Simulation summary

We ran r2SCAN-D4/SMD//B3LYP-D4 with no outer waters on the aqueous complexation reaction [Sn(H₂O)₅]2+ + NH₂OH = [Sn(NH₂OH)(H₂O)₄]2+ + H₂O (ligand, in any protonation state: hydroxylamine) (remark: the same calculation in ωB97M-V/SMD missed its lab check; the method's mean absolute error on like measurements is 10.1 log units) and found that its decadic logarithm of the complexation constant at 25 °C is 5.4.

When [Ir(H₂O)₆]³⁺(aq) + C₂H₈N₂(aq) ⇌ [Ir(C₂H₈N₂)(H₂O)₄]³⁺(aq) + 2 H₂O (ligand, in any protonation state: ethylenediamine) is calculated with r2SCAN-D4/SMD//B3LYP-D4 with no outer waters (remark: the same calculation in ωB97M-V/SMD missed its lab check; the method's mean absolute error on like measurements is 10.1 log units), the decadic logarithm of the complexation constant at 25 °C is 35.6.

We ran ωB97M-V/SMD//B3LYP-D4 with 12 explicit outer waters on the complexation equilibrium [Cd(C₂O₄)(H₂O)₄](aq) + C₂O₄²⁻(aq) ⇌ [Cd(C₂O₄)₂(H₂O)₂]²⁻(aq) + 2 H₂O (ligand, in any protonation state: oxalate) (remark: this method missed its lab check; the method's mean absolute error on like measurements is 2.5 log units) and found that its decadic logarithm of the complexation constant at 25 °C is 2.0 and its standard Gibbs free energy change for the reaction at 25 °C is -11.6 kJ mol⁻¹.

We ran r2SCAN-D4/SMD//B3LYP-D4 with 12 explicit outer waters on the complexation equilibrium [Pb(C₆H₄O₂)(H₂O)₂](aq) + C₆H₄O₂²⁻(aq) ⇌ [Pb(C₆H₄O₂)₂]²⁻(aq) + 2 H₂O (ligand, in any protonation state: catecholate) (remark: the same calculation in ωB97M-V/SMD missed its lab check; the method's mean absolute error on like measurements is 2.9 log units) and found that its decadic logarithm of the complexation constant at 25 °C is 6.1.